{"formula": "nitrogen as an impurity at the asymmetrical 52.2° (3 -4 0)//(2 -11 10) boundary (Σ = 75) in NiAl with the CsCl structure", "case": "lowest-energy decoration found, 3.25 solute atoms per nm²", "xc": "r2SCAN", "remark": "may depend on the cell's size", "shortest nitrogen-aluminum distance [Å]": 1.86, "avg. Voronoi volume (N solutes) [Å^3]": 10.2}
{"formula": "cubic Al", "sg": "Fm-3m", "case": "complex of off-centre F_Al with one N interstitial, 108-site supercell, pair separation 2.69 Å, 1 common host neighbor, F coordinated by 3 Al and N by 4 Al", "xc": "r2SCAN", "shortest nitrogen-aluminum distance [Å]": 1.84}
{"formula": "cubic Al3Sc", "sg": "Pm-3m", "case": "N interstitial, energetically preferred site, N with 4 Al and 2 Sc neighbors", "xc": "r2SCAN", "shortest nitrogen-aluminum distance [Å]": 2.01, "shortest nitrogen-scandium distance [Å]": 2.17, "N offset from the nearest ideal Al position [Å]": 2.04}
{"formula": "cubic AuAl2", "sg": "Fm-3m", "case": "N interstitial, a further low-energy site, N surrounded by 3 Al and 1 Au, offset 1.51 Å from the closest undisplaced Al position", "xc": "r2SCAN", "shortest nitrogen-aluminum distance [Å]": 1.83, "shortest nitrogen-gold distance [Å]": 2.19}
{"formula": "interstitial N at the (211) twin boundary in θ-CuAl2", "case": "with 2.71 solute atoms per square nanometre", "xc": "r2SCAN", "remark": "may include another fault beside the boundary", "shortest nitrogen-aluminum distance [Å]": 1.85, "grain boundary expansion relative to the clean boundary, measured along the boundary normal [Å]": 0.11}
{"formula": "cubic IrAl", "sg": "Pm-3m", "case": "N diffusing interstitially, at the top of the highest barrier on the 3D diffusion pathway, 2 Al and 3 Ir neighboring N", "xc": "r2SCAN", "remark": "the real crystal is probably full of vacancies, unlike this ideal one", "shortest nitrogen-aluminum distance [Å]": 1.78, "shortest nitrogen-iridium distance [Å]": 2.04, "N offset from the nearest ideal Al position [Å]": 1.56, "N jump distance [Å]": 1.44}
{"formula": "tetragonal TiAl", "sg": "P4/mmm", "case": "N diffusing interstitially, (001) in-plane diffusion, highest-lying saddle configuration, nitrogen neighboured by 2 Al and 2 Ti", "xc": "r2SCAN", "remark": "run without spin, though r2SCAN would give the crystal moments", "shortest nitrogen-aluminum distance [Å]": 1.85, "shortest nitrogen-titanium distance [Å]": 2.03, "N offset from the nearest ideal Al position [Å]": 1.55, "N jump distance [Å]": 1.40}